{"compound": "chlorinated α-Al2O3(0001) (5.1 terminal Cl/nm², 5.1 bridging OH/nm²)", "system": "surface Al atom (bonded to 3 O and Cl, and to O of the adsorbate; 1.8 Å below the adsorbate-free surface's top heavy atom) beside the adsorbed product of the step O-H* + AlMe2(OiPr) → O-AlMe(OiPr)* + CH4, coverage 0.73 per nm²", "method": "HSE06 ΔSCF on r2SCAN+rVV10 geometries", "remark": "its lab check passed, but had no case like this; the product may have lower forms", "Al 2p3/2 binding energy shift relative to the substrate peak [eV]": 0.40}
{"compound": "F/AlN(0001) at θ = 0.75 F per surface Al", "system": "surface Al atom (bonded to 3 N, and to Cl of the adsorbate; 1.8 Å below the adsorbate-free surface's top heavy atom; one of 2 alike) beside intact adsorbed SiH2Cl2, coverage 1.00 per nm²", "method": "PBEsol ΔSCF on r2SCAN+rVV10 geometries", "remark": "its lab check passed, but had no case like this; the slab has an unscreened polarization field; the slab's own field lowers the top's lines by roughly 0.55 eV against the substrate's; at best metastable, as a reacted form is lower; a bond of the surface opens", "Al 2p3/2 binding energy shift relative to the substrate peak [eV]": 0.36}